Calculated properties

* PbPtWO6 (P312): r2SCAN formation energy -1.51 eV per atom